r2SCAN predicts that Cl substituting for Al at the (211) twin boundary in θ-CuAl2 (1.36 solute atoms per nm²) (remark: not checked against measurements; may include another fault beside the boundary) has a segregation energy from the same sort of site in bulk CuAl2 (negative if bound) (most stable site) of -0.69 eV.